Calculated properties

Crystal & Symmetry & System & Theory & Remark & Result \\
\hline
Ag$_6$ZnGa & #123 & neutral $\mathrm{v_{Zn}}$, pure-element reservoirs, 32-atom supercell & SOGGA & doubtful: it includes the strain energy of another functional's geometry & defect formation energy 1.2 eV \\
α-Rb$_2$Te (110) surface & - & 9.4 Å thick layer & WC & doubtful: it includes the strain energy of another functional's geometry & surface energy 0.2 J/m² \\
NbV$_6$Mo$_2$ & #12 & - & PBEsol & - & elastic Debye temperature 367.5 K \\
Hg$_2$ZnTe$_3$ & #119 & $\mathrm{Bi_{Te}}$ (next to 4 Hg), substituted fraction x = 1/15 & r²SCAN & - & substitution energy 1.4 eV \\
Hf$_2$ZnIn & #123 & - & MS-PBEl & doubtful & mean Fermi velocity 3.026 10⁵ m/s \\
MoP$_2$ & #36 & - & r²SCAN & - & density of states within about 0.4 eV of the Fermi level 0.164 states/eV per atom \\
Hf$_4$NbW$_3$C$_6$ & #1 & - & r²SCAN & - & density 13.26 g/cm³; mean distance to the nearest neighbour 2.149 Å; lattice constant a 5.586 Å; lattice constant b 6.294 Å; lattice constant c 6.294 Å; mean distance from W to its 4 nearest neighbours 2.134 Å \\
Ba2ZrS2Te2 & I4/mmm & - & HSE06 & - & lattice constant a 5.028 Å; lattice constant c 17.48 Å; density 5.148 g/cm³; mean distance to the nearest neighbour 2.885 Å; mean distance from Ba to its 9 nearest neighbours 3.509 Å \\
MoPt5 & P-62m & (10-10) surface, 16.6 Å film & BEEF-vdW & - & work function 5.5 eV \\
BaAuGe (11$\bar{2}$0) surface & #187 & 11.1 Å thick layer & LDA & doubtful: it includes the strain energy of another functional's geometry & surface energy 1.0 J/m² \\
RuIrO4 & I41md & neutral Ru vacancy, 24-atom cell & r²SCAN & - & density of states within about 0.4 eV of the Fermi level 0.523 states/eV per atom \\
Ti4Pt4GeSi3 & I-42m & neutral Pt-on-Ti antisite (site 2 of 2), 24-atom cell, from the pure elements & MACE-MPA-0 (machine-learned potential) & - & defect formation energy 2.8 eV \\
ordered SrS$_{0.8}$Se$_{0.2}$ & #12 & $\mathrm{As_{S}}$ (site 2 of 2), substituted fraction x = 1/12 & r2SCAN+D4 & - & net spin moment of the cell 1 μB; largest spin moment on one atom 0.610 μB \\
MgYAu$_4$Zn$_2$ & - & (11-20) film, slab thickness of about 9 Å & r²SCAN & - & work function 4.2 eV \\
HfGaAl & P4/nmm & (100) surface, 7.7 Å film & HSE06 & - & work function 4.2 eV \\
Pt$_2$Sn$_3$ & #194 & $\mathrm{Rh_{Sn}}$ (6-fold site), 16.7% Rh doping & v2-sregTM & - & density of states within about 0.4 eV of the Fermi level 0.483 states/eV per atom \\